Simulation summary

Within r2SCAN+rVV10, TaAs$_{2}$ (20$\bar{1}$) [C2/m] deposited on PrN (100) [Fm$\bar{3}$m] is found to have a closest atomic contact across the interface of 1.83 Å and an interfacial dipole shift of 2.25 eV.